Calculated properties

When a neutral Ba vacancy (VBa) (next to 3 I, 1 Pd and 2 Se) in PdBa<sub>4</sub>SeI<sub>2</sub> (P2/m) (32-atom host supercell, chemical potentials taken from the elemental phases) is calculated with r2SCAN, the E<sub>form</sub> is 1.00 eV.
When neutral Co on the Sn site (CoSn) (next to 2 Ag, 1 Au, 3 Co and 3 Sn) in Co-Au-Ag-Sn compound Co<sub>2</sub>AuAgSn<sub>4</sub> (P2/m) (32-atom host supercell, chemical potentials taken from the elemental phases) is calculated with PBEsol, the E<sub>form</sub> is 2.07 eV.
When a neutral Te vacancy (VTe) (site 4 of 8) in Ge<sub>2</sub>BiSb<sub>3</sub>Te<sub>8</sub> (Cm) (42-atom host supercell, chemical potentials taken from the elemental phases) is calculated with r2SCAN+rVV10, the E<sub>form</sub> is 1.75 eV.
We ran SOGGA on a neutral Hg-on-Cd antisite in CdHg2ZnTe4 (P-42m) (32-atom cell, from the pure elements) (remark: doubtful: it includes the strain energy of another functional's geometry) and found that its E<sub>form</sub> is 0.39 eV.
When a neutral Al vacancy (13-fold site) in Ir3PtAl4 (P4/mmm) (32-atom cell, from the pure elements) is calculated with BEEF-vdW, the E<sub>form</sub> is 2.18 eV.
When a neutral Se vacancy (VSe) (next to 1 Cd and 3 Hg) in ordered Mg<sub>0.125</sub>Cd<sub>0.125</sub>Hg<sub>0.75</sub>Se (Amm2) (32-atom host supercell, chemical potentials taken from the elemental phases) is calculated with HSE06 (remark: doubtful: it includes the strain energy of another functional's geometry), the E<sub>form</sub> is 1.76 eV.
When a neutral Al interstitial in Y4Al4O11 (Pm) (38-atom cell, from the pure elements) is calculated with HSE06, the E<sub>form</sub> is 7.96 eV.
When a neutral Ag self-interstitial (Ag<sub>i</sub>) in Sr-Ca-Ag compound Sr<sub>2</sub>CaAg<sub>2</sub> (P4/mbm) (30-atom host supercell, chemical potentials taken from the elemental phases) is calculated with r2SCAN+D4, the E<sub>form</sub> is 0.55 eV.
We ran r2SCAN on a neutral N vacancy (VN) in Zr<sub>4</sub>BN<sub>2</sub> (P2<sub>1</sub>/m) (28-atom host supercell, chemical potentials taken from the elemental phases) and found that its E<sub>form</sub> is 4.30 eV.
We ran SevenNet-0 (machine-learned potential) on a neutral O vacancy (4-fold site) in NaUO4 (R-3m) (24-atom cell, from the pure elements) and found that its E<sub>form</sub> is -0.84 eV.
When a neutral Ge-on-Co antisite in TiIrCoGe (I-4m2) (32-atom cell, from the pure elements) is calculated with HSE06 (remark: doubtful: it includes the strain energy of another functional's geometry), the E<sub>form</sub> is 2.47 eV.
When neutral H in an interstitial position (H<sub>i</sub>) in Pb<sub>2</sub>Cd<sub>2</sub>SnSe<sub>5</sub> (lead cadmium tin selenide) (C2/m) (30-atom host supercell, chemical potentials taken from the elemental phases) is calculated with LDA (remark: doubtful: it includes the strain energy of another functional's geometry), the E<sub>form</sub> is 0.95 eV.
We ran GAM on a neutral Co vacancy (VCo) (next to 4 Co, 4 Cu and 4 Ru) in Ru-Co-Cu compound RuCo<sub>3</sub>Cu<sub>2</sub> (Amm2) (36-atom host supercell, chemical potentials taken from the elemental phases) (remark: doubtful: it includes the strain energy of another functional's geometry) and found that its E<sub>form</sub> is 1.84 eV.
We ran PBEsol on a neutral Hf vacancy (VHf) in Hf-Pt-Cu compound HfPt<sub>6</sub>Cu (P4/mmm) (32-atom host supercell, chemical potentials taken from the elemental phases) and found that its E<sub>form</sub> is 5.61 eV.
We ran r2SCAN+D3(BJ) on neutral Ga on the Sc site (GaSc) in Y<sub>2</sub>ScGaN (yttrium scandium gallium nitride) (P4/mmm) (30-atom host supercell, chemical potentials taken from the elemental phases) and found that its E<sub>form</sub> is 1.73 eV.
When a neutral In vacancy in InMn2GaO6 (R3) (40-atom cell, from the pure elements) is calculated with PBEsol, the E<sub>form</sub> is 2.05 eV.